DFT results

transition-state theory on HSE06-D3(BJ)//r2SCAN+rVV10 run on low-cristobalite SiO2(101) carrying 4.9 single silanol (≡Si–OH) sites per nm², etch step (*O)2SiF2 + SF4(g) → (*O)SiF3 + *OSF3 (SF4 breaking the Si-O back bond; once the site has reacted with 1 HF), 1.63 nm² cell (remark: r2SCAN+rVV10 missed its lab check on barriers) finished: log10 of the reaction rate per free site in s⁻¹ from the gas phase at 1 Torr and 25 °C = -14.9, log10 of the reaction rate per free site in s⁻¹ from the gas phase at 1 Torr and 250 °C = -8.6, log10 of the reaction rate per free site in s⁻¹ from the gas phase at 1 Torr and 600 °C = -5.1, log10 of the rate constant in s⁻¹ for reaction from the adsorbed state at 25 °C = -10.5, log10 of the rate constant in s⁻¹ for reaction from the adsorbed state at 250 °C = -1.4, log10 of the rate constant in s⁻¹ for reaction from the adsorbed state at 600 °C = 3.5
transition-state theory on r2SCAN+rVV10 run on Si(001)-(2×1):H, reaction GaCH3(g) + H* → GaH(CH3)* (insertion in a surface bond) at a surface Si atom, 2.36 nm² cell (remark: not checked against measurements) finished: log10 of the reaction rate per free site (s⁻¹) from the gas phase at 1 Torr and 400 °C = 1.2, log10 of the reaction rate per free site (s⁻¹) from the gas phase at 1 Torr and 600 °C = 1.5, log10 of the reaction rate per free site (s⁻¹) from the gas phase at 1 Torr and 800 °C = 1.7, log10 of the reaction rate per free site (s⁻¹) from the gas phase at 1 Torr and 1000 °C = 1.9, log10 of the rate constant (s⁻¹) for reaction from the adsorbed state at 400 °C = 6.3, log10 of the rate constant (s⁻¹) for reaction from the adsorbed state at 600 °C = 7.5
transition-state theory on r2SCAN+rVV10 run on otherwise H-saturated Si(001)(2×1), reaction SiH3CH3(g) → SiH2CH3* + H* (dissociative adsorption) at the two atoms of one dimer (bare Ge and bare Ge), 2.36 nm² cell (remark: this method missed its lab check on barriers) finished: log10 of the reaction rate per free site in s⁻¹ from the gas at 1 Torr and 400 °C = 1.2, log10 of the reaction rate per free site in s⁻¹ from the gas at 1 Torr and 600 °C = 1.4, log10 of the reaction rate per free site in s⁻¹ from the gas at 1 Torr and 800 °C = 1.6, log10 of the reaction rate per free site in s⁻¹ from the gas at 1 Torr and 1000 °C = 1.7, log10 of the rate constant in s⁻¹ from the adsorbed state at 400 °C = 8.5, log10 of the rate constant in s⁻¹ from the adsorbed state at 600 °C = 9.3
transition-state theory on ωB97M-V//r2SCAN+rVV10 with a CCSD(T) cluster correction run on Ge(001)-(2×1):H, reaction SiCl2(g) + H* → SiHCl2* (insertion in a surface bond) at a surface Ge atom, 2.56 nm² cell (remark: not checked against measurements) finished: log10 of the reaction rate per free site in s⁻¹ from the gas at 1 Torr and 300 °C = -0.9, log10 of the reaction rate per free site in s⁻¹ from the gas at 1 Torr and 400 °C = -0.5, log10 of the reaction rate per free site in s⁻¹ from the gas at 1 Torr and 500 °C = -0.2, log10 of the rate constant in s⁻¹ from the adsorbed state at 300 °C = 5.9, log10 of the rate constant in s⁻¹ from the adsorbed state at 400 °C = 7.0, log10 of the rate constant in s⁻¹ from the adsorbed state at 500 °C = 7.7